reaction of adsorbed MoCl5 with adsorbed Al to give adsorbed MoCl4 and adsorbed AlCl on Mo(110) pre-covered with 14.3 Al atoms per nm², surface cell area 1.12 nm² by rev-vdW-DF2 (remark: this method missed its lab check on clean surfaces' barriers; it may split as it lands; a lower path, on which other bonds change too, may exist) → transition-state energy relative to the separately adsorbed reactants 0.78 eV
reaction of adsorbed CH3OH with adsorbed F to give adsorbed CH3O and adsorbed HF on Rh(111) pre-covered with 9.9 F atoms per nm², surface cell area 1.01 nm² by r2SCAN+rVV10//rev-vdW-DF2 (remark: the same calculation in rev-vdW-DF2 missed its lab check on clean surfaces' barriers; the slab's lower magnetic state isn't used) → transition-state energy relative to the separately adsorbed reactants 0.87 eV
the reaction Ru(dmpd)2* + O* → Ru(CH3C(CH2)CHC(CH2)CH2)(dmpd)* + OH* on Ru(10-15) precovered with 5.9 O per nm², 1.69 nm² cell, dmpd: 2,4-dimethylpentadienyl by optB88-vdW//rev-vdW-DF2 (remark: the same calculation in rev-vdW-DF2 missed its lab check on clean surfaces' barriers; the layer rearranges into a higher form than its reference, and a lower one may exist; the search may have missed a lower arrangement of the layer) → transition-state energy relative to the separately adsorbed reactants 1.35 eV